{"formula": "interstitial hydrogen in low-density amorphous InGaZnO₄ (5.53 g/cm³)", "case": "structure 4, 168 atoms per cell", "xc": "HSE06 (relaxed in HSE06) + transition-state theory with r²SCAN prefactors", "remark": "a learned potential made the glass; the activation energy is too high, to judge by measurements; corrected for the glass's own relaxation", "activation energy for defect diffusion (charge +1, 100–400 °C) [eV]": 1.23, "log10 of the diffusion prefactor in cm²/s (charge +1, 100 to 400 °C)": -2.0}
{"formula": "CH₃CNHC on Ru(0001)", "xc": "rev-vdW-DF2", "nearest-neighbour C_ads–Ru_surf distance [Å]": 1.97, "nearest-neighbour N_ads–Ru_surf distance [Å]": 2.21, "intramolecular C–N bond length of the adsorbed species [Å]": 1.41, "intramolecular N–H bond length of the adsorbed species [Å]": 1.03, "d_C–C of the adsorbed species [Å]": 1.51, "intramolecular C–H bond length of the adsorbed species [Å]": 1.10}
{"formula": "β-Si₃N₄(0001) with 6.0 OH/nm² and 6.0 NH/nm²", "case": "(ethylcyclopentadienyl)(pyrrolyl)ruthenium adsorbed, 1.50 nm² of surface per supercell", "xc": "r²SCAN+rVV10", "remark": "the slab has a lower form", "nearest-neighbor distance from the molecule's N to surface H [Å]": 1.63, "Bader net charge of the adsorbate [e]": 0.09}
{"formula": "Si(100)-(2×1), with one Cl on each dimer atom", "case": "etch step (*Ge)SiCl3 + Cl(g) → *Ge• + SiCl4(g) (Cl• breaking the last Si-Ge back bond, from the Si side; once the site has reacted with 2 Cl2; Ge in place of two of the site's Si neighbours), 1.18 nm² cell", "xc": "r²SCAN+rVV10", "remark": "includes the strain of a crowded layer", "silicon-chlorine distance in the transition-state geometry, for the bond that forms [Å]": 3.01, "Si-Ge separation at the saddle point (bond broken in the reaction) [Å]": 2.73, "lower limit of the imaginary vibrational frequency at the transition state [cm^-1]": 260}
{"formula": "W(110) (clean surface)", "case": "bis(tert-butylimido)bis(dimethylamido)molybdenum adsorbed on a full inhibitor layer of (dimethylamino)trimethylsilane (bound by SiMe3(NMe2) → SiC5H14N* + ½ H2; 2.0 per nm²), less one molecule per cell,, 1.48 nm² of surface per supercell", "xc": "r²SCAN+rVV10", "remark": "not checked against measurements; the inhibitors move aside, over an unknown barrier", "adsorption energy for molecular (undissociated) adsorption, negative if favorable [eV]": -3.34}
{"formula": "α-cristobalite SiO₂(101) terminated by 4.9 non-geminal single silanol groups per nm²", "case": "reaction O-Zr(C5H5)(NMe2)2* + O3 → O-Zr(C5H5)(NMe2)(NMeCH2-OOOH)* (oxidant's insertion; following O-H* + ZrCp(NMe2)3 → O-Zr(C5H5)(NMe2)2* + HNMe2; the grafted Zr is bonded to one O of the surface), slab model with a 1.63 nm² lateral cell", "xc": "RPBE//r²SCAN+rVV10", "remark": "not checked against measurements; a lower path may exist; one determinant describes ozone poorly", "transition-state energy relative to the separated reactants [eV]": 0.40, "E_a,rev [eV]": 1.67}
{"formula": "Cu(111) (clean surface)", "case": "reaction C4H4N* + H2O → pyrrole + OH* at a full inhibitor layer of pyrrole (bound by pyrrole → C4H4N* + ½ H2; 4.0 per nm²), 1.48 nm² of surface per supercell", "xc": "r²SCAN+rVV10", "remark": "this method missed its lab check on layers' densities and losses; other bonds change too", "net reaction energy with reactants and products at infinite separation [eV]": 0.61, "energy required to desorb the gaseous product [eV]": 1.08}
{"formula": "gas-phase reaction AlCl(NMe2)2 → Al(NMe2)2 + Cl", "xc": "ωB97M-V//PBE0-D3(BJ)", "remark": "not checked against measurements", "BDE_298 [kJ mol⁻¹]": 521.7, "Gibbs free energy of reaction at 298 K and 1 bar [kJ mol⁻¹]": 481, "Gibbs free energy of reaction at 500 K and 1 bar [kJ mol⁻¹]": 453, "Gibbs free energy of reaction at 700 K and 1 bar [kJ mol⁻¹]": 424}
{"formula": "O₂ adsorbed on Rh(111) with a precoverage of 3.0 CH₂CHCH₂ nm⁻²", "case": "slab area 1.01 × 10⁻¹⁴ cm² per cell", "xc": "r²SCAN+rVV10//rev-vdW-DF2", "remark": "the same calculation in rev-vdW-DF2 missed its lab check on clean surfaces; the slab's lower magnetic state isn't used", "adsorption energy (negative values indicate binding) [eV]": -1.89}
{"formula": "amorphous mixed oxide of indium, gallium and zinc in the atomic proportions 1:2:1", "case": "O atom (bonded to 1 In and 2 Ga; 2.90 Å from the defect) at interstitial H (charge +1; as a hydroxyl; nearest metals Ga at 2.3 Å, Zn at 2.4 Å, Ga at 2.5 Å, Zn at 2.7 Å and Ga at 2.9 Å)", "xc": "HSE06 on r²SCAN geometries", "remark": "such values missed their lab check; a learned potential made the glass", "¹⁷O QCC (C_Q) [MHz]": 4.76}
{"formula": "the reaction MoO2Cl2* + B* → MoO2Cl* + BCl* on Mo(321)", "xc": "rev-vdW-DF2", "remark": "this method missed its lab check; only an estimate, as no saddle converged", "activation energy E_a (reference: reactants adsorbed separately) [eV]": 1.22}
{"formula": "monoclinic HfO₂", "case": "Y dopant on a Hf site, charge -1, atom: Hf with 7 O at 2.03 to 2.25 Å, 3.3 Å from the defect", "xc": "PBEsol ΔSCF on r²SCAN geometries", "remark": "such values missed their lab check, which had only other elements; the frozen core may make Hf's shifts 10 to 20% too large", "change in hafnium 4f binding energy from its perfect-crystal value [eV]": -0.30}
{"formula": "initially bare RuAl(110), after adsorbing 12.0 F per nm²", "case": "1.00 nm² cell", "xc": "r²SCAN+rVV10", "remark": "a rebuilt layer, which a real surface needn't reach; from a provisional projection; r2SCAN+rVV10's magnetism here may be an artefact", "bond-averaged ICOHP before surface treatment for the retained back bonds to ruthenium of a raised surface aluminum atom binding 3 added F [eV]": -2.08, "mean ICOHP of unbroken Al–Ru backbonds after surface modification (lifted surface Al bound to 3 added F) [eV]": -1.87}
{"formula": "an O vacancy in amorphous Ga-Zn oxide (Ga:Zn = 1:5)", "case": "mean over samples", "xc": "HSE06 + transition-state theory with r²SCAN prefactors", "remark": "a learned potential made the glass; not checked against measurements", "activation energy for defect diffusion (charge +2, 100–400 °C) [eV]": 1.52}